Simulation summary

With DFT-r2SCAN, we obtain for Pt2P3N (space group P2_1) (-3% uniaxial strain along [010]) an energy relative to the unstrained cell of 15.34 meV/atom and a uniaxial stress, positive in tension of -11.89 GPa.

With PET-OMat-S (machine-learned potential), we obtain for CaCrMnP2 (calcium chromium manganese phosphide) (space group I-4m2) (+3% biaxial strain in the (100) plane, other dimensions held) an energy relative to the unstrained cell of 10.10 meV/atom and a mean in-plane stress, positive in tension of 3.168 GPa.

Calculations on layered perovskite strontium orthotitanate (+2.4% shear strain between [110] and [001]) with r2SCAN+D3(BJ)-ATM yield an energy relative to the unstrained cell of 1.774 meV/atom and a shear stress of 1.757 GPa.

Calculations on ordered HgS0.5Te0.5 (space group P-4m2) (+3% biaxial strain in the (001) plane) with Stillinger-Weber (force field) yield an energy relative to the unstrained cell of 8.362 meV/atom and a mean in-plane stress, positive in tension of 1.563 GPa.

Calculations on GeSi10C (space group P3m1) (-1% biaxial strain in the (0001) plane) with MACE-MPA-0 (machine-learned potential) yield an energy relative to the unstrained cell of 2.073 meV/atom and a mean in-plane stress, positive in tension of -1.748 GPa.

With DFT-PBEsol, we obtain for KSr2O6I (space group R-3) (-1.5% biaxial strain in the (11-20) plane) an energy relative to the unstrained cell of 2.283 meV/atom and a mean in-plane stress, positive in tension of -1.614 GPa.

With DFT-PBEsol, we obtain for NaScAg2Cl6 (space group R3) (-0.75% biaxial strain in the (0001) plane) an energy relative to the unstrained cell of 0.342 meV/atom and a mean in-plane stress, positive in tension of -0.314 GPa.

Calculations on Al4NAs3 (space group Amm2) (+1% biaxial strain in the (010) plane) with PET-OMAD-S (machine-learned potential) yield an energy relative to the unstrained cell of 1.761 meV/atom and a mean in-plane stress, positive in tension of 1.488 GPa.

With DFT-r2SCAN, we obtain for In2AlN3 (indium aluminum nitride) (space group P3m1) (-1% uniaxial strain along [0001]) an energy relative to the unstrained cell of 1.307 meV/atom and a uniaxial stress, positive in tension of -2.832 GPa.

Calculations on Ba3Sb2O8 (space group R-3m) (+2.4% biaxial strain in the (0001) plane) with DFT (LDA) yield an energy relative to the unstrained cell of 5.578 meV/atom and a mean in-plane stress, positive in tension of 2.362 GPa.

With PET-MAD-S 1.6 (machine-learned potential), we obtain for K2MgH3F (space group Immm) (+2% biaxial strain in the (001) plane) an energy relative to the unstrained cell of 2.662 meV/atom and a mean in-plane stress, positive in tension of 1.320 GPa.

With rigid-ion Morse (force field), we obtain for copper(I) oxide (Cu2O) (space group Pn-3m) (+1.5% shear strain between [110] and [001]) an energy relative to the unstrained cell of 0.180 meV/atom and a shear stress of 0.296 GPa.

Calculations on ordered Ca2NCl0.5I0.5 (space group R-3m) (+1.2% biaxial strain in the (11-20) plane) with DFT-r2SCAN yield an energy relative to the unstrained cell of 2.346 meV/atom and a mean in-plane stress, positive in tension of 1.467 GPa.

Calculations on half-Heusler TaPtGa (+2% uniaxial strain along [110], other dimensions held) with PET-OMAD-S (machine-learned potential) yield an energy relative to the unstrained cell of 6.326 meV/atom and a uniaxial stress, positive in tension of 5.549 GPa.

Calculations on Ga4PAsSb2 (space group Pmm2) (+0.75% uniaxial strain along [010]) with vdW-DF3-opt2 yield an energy relative to the unstrained cell of 0.254 meV/atom and a uniaxial stress, positive in tension of 0.669 GPa.

Calculations on HfPtPdCu (space group I-4m2) (+1.6% biaxial strain in the (001) plane) with DFT-HSE06 (remark: doubtful) yield an energy relative to the unstrained cell of 4.797 meV/atom.

Calculations on CaO3 (calcium oxide) (space group Aea2) (+1.5% biaxial strain in the (001) plane, other dimensions held) with DFT (LDA) yield an energy relative to the unstrained cell of 3.352 meV/atom and a mean in-plane stress, positive in tension of 3.035 GPa.

With r2SCAN+D3(BJ), we obtain for LuSb2O4Cl (space group P4/mmm) (+0.8% biaxial strain in the (100) plane) an energy relative to the unstrained cell of 0.794 meV/atom and a mean in-plane stress, positive in tension of 1.047 GPa.

With Tersoff (force field), we obtain for 8H-silicon carbide (+1% biaxial strain in the (0001) plane, other dimensions held) an energy relative to the unstrained cell of 3.809 meV/atom and a mean in-plane stress, positive in tension of 5.917 GPa.

With DFT (LDA), we obtain for Ga5AlP4As2 (space group P3m1) (+2% uniaxial strain along [11-20], other dimensions held) an energy relative to the unstrained cell of 3.738 meV/atom and a uniaxial stress, positive in tension of 2.816 GPa.

Calculations on Ga3AlPAs3 (space group Pmm2) (+1.5% uniaxial strain along [010], other dimensions held) with DFT-PBEsol yield an energy relative to the unstrained cell of 2.131 meV/atom and a uniaxial stress, positive in tension of 2.036 GPa.

Calculations on Ra2AuInO4 (space group P4/mmm) (-0.75% biaxial strain in the (110) plane) with PET-MAD-S 1.6 (machine-learned potential) yield an energy relative to the unstrained cell of 1.137 meV/atom and a mean in-plane stress, positive in tension of -1.252 GPa.

With PET-MAD-S 1.6 (machine-learned potential), we obtain for Ca2FeCo3Si2P2 (space group C2) (-1.2% biaxial strain in the (001) plane) an energy relative to the unstrained cell of 3.526 meV/atom and a mean in-plane stress, positive in tension of -3.390 GPa.

Calculations on ordered Ba0.25Sr0.5Ca0.25Te (space group P2/m) (+1% biaxial strain in the (100) plane) with DFT-PBEsol yield an energy relative to the unstrained cell of 1.236 meV/atom and a mean in-plane stress, positive in tension of 0.539 GPa.

With r2SCAN+D4, we obtain for Al3NPAs (space group P3m1) (-1% uniaxial strain along [1-100]) an energy relative to the unstrained cell of 0.584 meV/atom and a uniaxial stress, positive in tension of -1.150 GPa.

With DFT-PBEsol, we obtain for In2AlP2As (space group P3m1) (-3% biaxial strain in the (0001) plane) an energy relative to the unstrained cell of 21.05 meV/atom and a mean in-plane stress, positive in tension of -4.718 GPa.

With DFT-HSE06, we obtain for CdSe (space group Fm-3m) (+2.4% biaxial strain in the (110) plane, other dimensions held) an energy relative to the unstrained cell of 12.24 meV/atom and a mean in-plane stress, positive in tension of 3.361 GPa.

Calculations on Si5C3 (space group R3m) (+2% uniaxial strain along [0001], other dimensions held) with MACE-MPA-0 (machine-learned potential) yield an energy relative to the unstrained cell of 3.176 meV/atom and a uniaxial stress, positive in tension of 3.814 GPa.

Calculations on VNi6Bi intermetallic (space group P4/mmm) (-3% biaxial strain in the (001) plane, other dimensions held) with DFT-PBEsol yield an energy relative to the unstrained cell of 31.73 meV/atom and a mean in-plane stress, positive in tension of -15.28 GPa.

With DFT-PBEsol, we obtain for AlBP2 (space group P3m1) (+2% uniaxial strain along [11-20], other dimensions held) an energy relative to the unstrained cell of 3.764 meV/atom and a uniaxial stress, positive in tension of 3.776 GPa.

Calculations on Pb2CdS3 (lead cadmium sulfide) (space group Immm) (+1.5% biaxial strain in the (001) plane) with DFT-r2SCAN yield an energy relative to the unstrained cell of 3.721 meV/atom and a mean in-plane stress, positive in tension of 1.598 GPa.

With PET-OMat-S (machine-learned potential), we obtain for ordered In0.25Ga0.25Al0.5P0.5Sb0.5 (space group P2) (+1.2% biaxial strain in the (001) plane) an energy relative to the unstrained cell of 1.971 meV/atom and a mean in-plane stress, positive in tension of 0.978 GPa.